Simulation summary

Crystal & System & Functional & Remark & log10 of the single-defect diffusivity transverse to [100] in cm² s⁻¹ at 300 °C & log₁₀ δD (surface mass transport, cm³/s, 100 °C, across [100], stoichiometric) & log₁₀ δD (surface mass transport, cm³/s, 300 °C, across [100], stoichiometric) & log₁₀ δD (surface mass transport, cm³/s, 400 °C, across [100], stoichiometric) \\
\hline
Si atom adsorbed on the Si termination of MnP-type RhSi(011) & ideal surface with the energetically preferred termination & RPBE + transition-state theory with r2SCAN vibrations & the same calculation in r2SCAN missed its lab check on pure metals' adatoms & -9.1 & -25.6 & -20.2 & -18.7 \\